{"compound": "Na₂LiSbO₄", "space_group": "P-6m2", "method": "revPBE", "computed E_gap [eV]": 0.00}
{"compound": "L12 Au3Ag", "space_group": "Pm-3m", "method": "optB88-vdW", "mean density of states in a window of roughly ±0.2 eV centred on EF [states/eV per atom]": 0.279, "shear modulus (VRH average) [GPa]": 22.40, "E_Hill [GPa]": 63.61, "elastic stiffness coefficient c11 [GPa]": 149.5, "elastic stiffness coefficient c12 [GPa]": 123.3, "elastic stiffness coefficient c44 [GPa]": 32.13}
{"compound": "PbGe₅C₂", "space_group": "P3m1", "system": "P = 4 GPa", "method": "GGA-PBEsol", "computed E_gap [eV]": 0.00}
{"compound": "CuBr₂ (cupric bromide)", "space_group": "C2/m", "system": "(001) biaxial strain, ε = +1.6%", "method": "r2SCAN+D3(BJ)", "maximum distance from Br to its first-shell neighbors [Å]": 2.417, "out-of-plane strain ε⊥ for the (001) orientation [%]": -1.242}
{"compound": "MnPd₂Cu", "space_group": "Fm-3m", "method": "GGA-PBEsol", "magnetic moment per atom [Bohr magnetons per atom]": 1.12}
{"compound": "Ag3In4Sn", "space_group": "Pm", "method": "PET-OMat-S (machine-learned potential)", "remark": "without LO-TO splitting", "highest-frequency Γ mode without LO–TO splitting [cm^-1]": 142}
{"compound": "Ba2PbSnO6", "space_group": "P4/mmm", "method": "MACE-MPA-0 (machine-learned potential)", "shear modulus (VRH average) [GPa]": 65.27, "E_Hill [GPa]": 164.3, "elastic stiffness coefficient c11 [GPa]": 214.6, "elastic stiffness coefficient c12 [GPa]": 66.40, "elastic stiffness coefficient c13 [GPa]": 61.42, "elastic stiffness coefficient c33 [GPa]": 212.1}
{"compound": "ordered AsGa₀.₅Al₀.₅N₂", "space_group": "P3m1", "method": "GGA-PBE", "E_f [eV/atom]": 0.07}
{"compound": "rutile vanadium dioxide", "space_group": "P4₂/mnm", "system": "+1.6% biaxial strain in (100), no Poisson relaxation", "method": "GGA-PBEsol", "magnetic moment per atom [Bohr magnetons per atom]": 0.33}
{"compound": "LiBi₂NbO₆", "space_group": "Pm", "method": "GGA-PBEsol", "remark": "doubtful", "electron band mass [m_e]": 0.97}
{"compound": "Fe₅Ni₃", "space_group": "Cmmm", "method": "SevenNet-l3i5 (machine-learned potential)", "B0 [GPa]": 142}
{"compound": "Ti₃AlB₂", "space_group": "P6₃/mmc", "method": "optB88-vdW", "cell volume per atom [Å³ per atom]": 13.9}
{"compound": "ZrSi₃C₂Ge₂", "space_group": "P3m1", "method": "rev-vdW-DF2", "cell volume per atom [Å³ per atom]": 15.6}
{"compound": "La2FeTiS6", "space_group": "Fm-3m", "method": "LDA", "cell volume per atom [Å³ per atom]": 18.3}
{"compound": "ordered Cd₀.₅Hg₀.₅Se", "space_group": "P-4m2", "system": "(001) biaxial strain, ε = -1%", "method": "PBEsol0", "computed minimum direct band gap [eV]": 0.881}
{"compound": "PbCaZr₂O₆", "space_group": "Cmmm", "method": "r²SCAN", "E_f [eV/atom]": -3.09}
{"compound": "ordered Cd₀.₅Hg₀.₅S", "space_group": "R3m", "system": "(0001) biaxial strain, ε = -2.4%", "method": "r²SCAN", "cell volume per atom [Å³ per atom]": 25.2}
{"compound": "Cs₂TiCl₃Br₃", "space_group": "R3m", "method": "GGA-PBEsol", "cell volume per atom [Å³ per atom]": 31.6}
{"compound": "CdZrN₂", "space_group": "R-3m", "method": "MACE-MPA-0 (machine-learned potential)", "E_f [eV/atom]": -0.71}
{"compound": "WMo3O8", "space_group": "P-6m2", "system": "-2% uniaxial strain along [1-100]", "method": "LDA", "electron band mass [m_e]": 0.64}
{"compound": "PbGeSi₂O₈", "space_group": "C2/m", "method": "HSE06@PBE", "computed minimum direct band gap [eV]": 3.115}
{"compound": "HfSnS4", "system": "sheet, on the lattice of HfSnSe4", "method": "optB88-vdW", "ionisation energy [eV]": 7.03}
{"compound": "HfW₂VN₂", "space_group": "P4mm", "system": "P = 6 GPa", "method": "PET-OMat-S (machine-learned potential)", "cell volume per atom [Å³ per atom]": 12.0}
{"compound": "Pb₂SnTiO₆", "space_group": "R3m", "method": "GGA-PBE", "lattice parameter a [Å]": 5.736, "lattice constant c [Å]": 14.19, "calculated density [g/cm^3]": 8.341, "mean nearest-neighbor separation [Å]": 2.082, "smallest first-neighbour distance of tin [Å]": 2.034, "maximum distance from Sn to its first-shell neighbors [Å]": 2.141}